First-principles data

At the DFT (LDA) level, Cu3Au-type NiPt3 shows a formation energy from the elements of -0.05 eV/atom.

At the WC level, BaPbBr6 in R-3m (remark: doubtful: it includes the strain energy of another functional's geometry) shows a formation energy from the elements of -1.19 eV/atom.

At the PBE+D3 level, LiAgF2 in Pmn21 shows a formation energy from the elements of -2.03 eV/atom.

At the DFT (LDA) level, Cd3S2Se in P-3m1 shows a formation energy from the elements of -0.55 eV/atom.

At the revPBE level, HfZr2O6 in Immm (remark: doubtful: it includes the strain energy of another functional's geometry) shows a formation energy from the elements of -3.24 eV/atom.

According to SCAN, AlInN2 in Pm (ordered Pm structure with 44% unlike-atom pairs) (remark: doubtful: it includes the strain energy of another functional's geometry) has a formation energy from the elements of -0.49 eV/atom.

According to r2SCAN+D3(BJ), InBP2 in R3 (remark: doubtful: it includes the strain energy of another functional's geometry) has a formation energy from the elements of 0.15 eV/atom.

At the MACE-MPA-0 (machine-learned potential) level, Ca2ZrTiO6 in P4/mmm shows a formation energy from the elements of -3.20 eV/atom.

At the rSCAN level, Hf2CuZnSi4 in P-4m2 (remark: doubtful: it includes the strain energy of another functional's geometry) shows a formation energy from the elements of -0.45 eV/atom.

According to DFT (r2SCAN), SnGeC in Imm2 has a formation energy from the elements of 0.60 eV/atom.

At the PET-OMat-S (machine-learned potential) level, SnGeSe2 in Cm shows a formation energy from the elements of -0.33 eV/atom.

At the DFT (LDA) level, WMoS4 in P-3m1 (remark: doubtful: it includes the strain energy of another functional's geometry) shows a formation energy from the elements of -1.15 eV/atom.

According to DFT (PBEsol), ScCu3In2O6 in C2/m has a formation energy from the elements of -1.55 eV/atom.

At the PBEsol+D3(BJ) level, In3PAs2 in C2221 (remark: doubtful: it includes the strain energy of another functional's geometry) shows a formation energy from the elements of -0.13 eV/atom.

According to optB88-vdW, Nb2Pt3SSe9 in P3m1 (remark: doubtful: it includes the strain energy of another functional's geometry) has a formation energy from the elements of -0.50 eV/atom.

At the PBEsol+D3 level, Mg5ZnO6 in Cmmm shows a formation energy from the elements of -2.81 eV/atom.

According to DFT (LDA), ScGe2SbTe5 in P3m1 (remark: doubtful: it includes the strain energy of another functional's geometry) has a formation energy from the elements of -0.39 eV/atom.

According to DFT (PBEsol), Fe2IrPt3Ni2 in Pmmm has a formation energy from the elements of -0.12 eV/atom.

According to DFT (PBE), HoFeB4 in Pbam has a formation energy from the elements of -0.63 eV/atom.

At the DFT (r2SCAN) level, zinc blende InBi shows a formation energy from the elements of -0.08 eV/atom.

According to DFT (PBEsol), GaBi3Al4O12 in R3 has a formation energy from the elements of -2.23 eV/atom.

At the DFT (r2SCAN) level, Au4NCl in I-4m2 shows a formation energy from the elements of 0.55 eV/atom.

According to PET-MAD-S 1.6 (machine-learned potential), Zr4AlN3 in P63/mmc has a formation energy from the elements of -1.60 eV/atom.

At the BLYP+D3 level, InAl2Sb3 in P3m1 shows a formation energy from the elements of -0.35 eV/atom.

According to DFT (LDA), ZnMnS2 in R3m (remark: not the ground state; doubtful: it includes the strain energy of another functional's geometry) has a formation energy from the elements of -0.53 eV/atom.

According to SevenNet-0 (machine-learned potential), Sc4LiPb in P-6m2 has a formation energy from the elements of -0.12 eV/atom.

According to PET-OMAD-S (machine-learned potential), PbHCl in P63/mmc has a formation energy from the elements of -0.42 eV/atom.

At the revPBE level, La2BiInO6 in P-6m2 (remark: doubtful: it includes the strain energy of another functional's geometry) shows a formation energy from the elements of -2.27 eV/atom.

At the DFT (PBEsol) level, NiPd in P-3m1 shows a formation energy from the elements of 0.09 eV/atom.

At the DFT (r2SCAN) level, Sc5GaN6 in P-6m2 shows a formation energy from the elements of -1.76 eV/atom.

At the DFT (r2SCAN) level, WMoSSe3 in P3m1 (remark: doubtful: it includes the strain energy of another functional's geometry) shows a formation energy from the elements of -0.73 eV/atom.

At the DFT (PBEsol) level, HgIn2Te4 in Ama2 shows a formation energy from the elements of -0.24 eV/atom.